DFT results

- HgBe2MgTe4 (P-42m): HSE06 formation energy -0.52 eV/atom